DFT results

compound	space group	system	functional	remark	result	experiment
Ru	P6_3/mmc	(0001) cleavage through a layer of interstitial F, Γ_F = 3.95 nm⁻² (1 per 4 primitive 2D cells), cell charge q = 0, cut between atomic planes spaced by 2.13 Å, post-cleavage state with F on the geometry-optimized surface	r2SCAN	-	work function (of the face with F) 5.62 eV	-
RuAl	Pm-3m	(100) facet (Al termination), unreconstructed surface	r²SCAN+rVV10 on rescaled PBEsol geometries	not checked against measurements	work function 3.23 eV	-
NiSi2(111) slab	Fm-3m	outer planes as cut: Ni/Si/Si/Ni at depths of 0.0/0.8/2.4/3.1 Å	optB88-vdW//rev-vdW-DF2	not checked against measurements	work function 4.46 eV	NiSi2 (Fm-3m): work function = 5.03 eV
TiSi(111) slab	Pnma	outer planes as cut: Si/Si/Ti/Si at depths of 0.0/0.3/1.0/1.1 Å, axes: 6.5 × 3.6 × 5.0 Å	rev-vdW-DF2	not checked against measurements	work function 4.80 eV	-
HfSi(201) slab	Pnma	outer planes as cut: Si/Si/HfSi/Hf at depths of 0.0/0.3/0.9/1.5 Å, axes: 6.9 × 3.8 × 5.2 Å	RPBE//rev-vdW-DF2	not checked against measurements	work function 4.45 eV	-
Rh(111) with a top layer of composition Rh0.75Bi0.25	-	-	PBEsol	the added element's arrangement is assumed	work function 4.29 eV	-
(110) surface of vanadium	-	-	r²SCAN+rVV10	the slab's magnetism may be an artefact	work function 4.93 eV	-
WAl5(0001) slab	P6_322	outer planes as cut: Al2W/Al3/Al2W/Al3 at depths of 0.0/2.2/4.4/6.6 Å	RPBE//rev-vdW-DF2	not checked against measurements	work function 4.15 eV	-